First-principles data

Crystal; Symmetry; System; Method; Remark; Result
silicon carbodiimide nitride (Si₂CN₄); Aea2, no. 41; Be on the C site (Be(C)); r2SCAN meta-GGA; this charge state isn't settled; "Bader charge on Be for defect charge state q = +4 1.74 e; Bader charge on Be for defect charge state q = +3 1.73 e; Bader charge on Be for defect charge state q = 0 1.70 e; Bader charge on Be for defect charge state q = -1 1.69 e; Bader charge on Be for defect charge state q = -2 1.71 e"
a single Fe adatom on Ti(0001); -; -; RPBE; "the same calculation in r2SCAN+rVV10 missed its lab check on metal adatoms; functionals disagree on its spin"; adsorption energy referenced to the isolated gas-phase atom (negative if bound) -3.853 eV